indium orthotantalate [#63]
functional: HSE06
cell parameter a: 5.985 angstrom
lattice constant b: 8.933 angstrom
c lattice constant: 6.712 angstrom
mass per unit volume: 6.659 g cm⁻³
nearest-neighbor distance averaged over all atoms: 1.883 angstrom
shortest bond length from Ta to its first coordination sphere: 1.802 angstrom

SrIrFe [#74]
functional: r2SCAN
N(E) within ~0.2 eV of E_F: 0.730 states/eV per atom
spin polarisation of the electronic states near the Fermi level: -46.84 %
polycrystalline shear modulus in the Voigt-Reuss-Hill approximation: 40.58 GPa
Young's modulus E in the Hill approximation: 107.8 GPa
largest local spin magnetic moment μ_spin: 2.985 μB
Poisson's ratio (Voigt–Reuss–Hill average): 0.329

Pb₃Sn₃Se₄Te₂ [#12], +4.5% shear strain between [010] and [001]
functional: r2SCAN
computed bandgap energy: 0.0 eV

PbCd2ZnSe4 [P1]
functional: LC-ωPBE
computed minimum direct band gap: 6.648 eV

Sn₄GeSiC₂ [#6], at 8 GPa
functional: PBEsol
V/N: 20 Å³ per atom

RuCo₃NiAg₃ [#1], P1 order with 53% unlike pairs
functional: r2SCAN
net magnetization: 1.0 μB/atom

GdNiSi [#109]
functional: HSE06
V/N: 18 Å³ per atom

Zr₂Pt₂Se₅Te₃ [#6], -0.8% uniaxial strain along [100]
functional: r²SCAN+rVV10
V/N: 25 Å³ per atom

CdHgV₂O₆ [#1], P1 order with 50% unlike pairs
functional: PBEsol
energy per atom referenced to the P1-ordered phase with 100% unlike pairs: 18.38 meV per atom

CuGeAsSe [#160]
functional: MACE-MPA-0 (machine-learned potential)
lowest optical phonon frequency at Γ (imaginary shown as negative): 59.93 1/cm

Pt₃Ni₄Cu [#139]
functional: r2SCAN
remark: doubtful
lowest optical phonon frequency at Γ (imaginary shown as negative): 83.87 1/cm

Tl₂ZnF₄ [#139], +2% biaxial strain in the (001) plane
functional: HSEsol
computed minimum direct band gap: 4.901 eV
median of the optical transition energies: 8.763 eV

GaAl₃BAs₅ [#160], R3m order with 7% unlike pairs
functional: HSE06
formation energy from the elements: -0.4 eV atom⁻¹

Ru₄RhNi [#156]
functional: r2SCAN
formation energy from the elements: 0.1 eV atom⁻¹

tin(II) oxide [#31], +1.8% shear strain between [001] and [010]
functional: r²SCAN+D3(BJ)
harmonic mean of the directional hole effective masses: 0.721 m0
E_strain: 0.332 meV per atom
tangential stress: 0.318 GPa

RhPtAl₂ [#225]
functional: LDA
V/N: 13 Å³ per atom

In3TiSn2O6 [C2/m], C2/m order with 67% unlike pairs
functional: vdW-DF2
N(E) within ~0.4 eV of E_F: 0.239 states/eV per atom
largest local spin magnetic moment μ_spin: 0.755 μB

Ta₂WVTe₈ [#156]
functional: HSE06
largest local spin magnetic moment μ_spin: 1.500 μB

lutetium oxide iodide [#129], on the lattice of NpOI
functional: rVV10
nearest-neighbor distance averaged over all atoms: 2.660 angstrom
average of the 4 shortest interatomic distances from the Lu site: 2.266 angstrom

NaLiTa₂O₆ [#146], R3 order with 23% unlike pairs
functional: G0W0+BSE
ground-state direct-exciton binding energy: 0.779 eV
589 nm refractive index with excitonic contributions included: 1.929

Ru₂AlB₂ [#65]
functional: PBEsol+DMFT
computed bandgap energy: 0.0 eV

Sc2GeO2 [I4/mmm]
functional: MACE-MPA-0 (machine-learned potential)
remark: without LO-TO splitting
highest Γ-point phonon frequency: 591 1/cm

ordered Mg₀.₁₂₅Zn₀.₈₇₅O [#8]
functional: LAK
remark: doubtful: it includes the strain energy of another functional's geometry
formation energy from the elements: -1.9 eV atom⁻¹

ScCr₅ [#12], on the lattice of ScMo5
functional: PBEsol
remark: doubtful
net magnetization: 0.3 μB/atom

AgNa2Cl3 [P-3m1]
functional: LDA
V/N: 20 Å³ per atom

PtNi7B4 [Cmm2]
functional: r2SCAN
K_0: 275 GPa

V4Mo3 [I4/mmm]
functional: PET-OMat-S (machine-learned potential)
formation energy from the elements: -0.1 eV atom⁻¹

CaSn2Te3 [P-3m1]
functional: SevenNet-0 (machine-learned potential)
formation energy from the elements: -0.7 eV atom⁻¹

Cs₂Ca₂PAs [#99]
functional: PBEsol
remark: without LO-TO splitting
highest Γ-point phonon frequency: 235 1/cm

La2ScNi9 [R-3m]
functional: SevenNet-0 (machine-learned potential)
V/N: 15 Å³ per atom

Sn₂CdS₃ [#65], Cmmm order
functional: PBEsol
N(E) within ~0.4 eV of E_F: 0.152 states/eV per atom
polycrystalline shear modulus in the Voigt-Reuss-Hill approximation: 30.09 GPa
Young's modulus E in the Hill approximation: 78.39 GPa
maximum zone-centre phonon frequency ω_max of the modelled cell: 210.4 1/cm
energy relative to the ordered I4/mmm structure: 6.150 meV per atom
Poisson's ratio (Voigt–Reuss–Hill average): 0.303

brookite titanium(IV) oxide [#61]
functional: PBEsol
harmonic mean of the directional hole effective masses: 1.461 m0
experiment: TiO2 (anatase, I41/amd): hole mass = 0.8 m_e (298 K)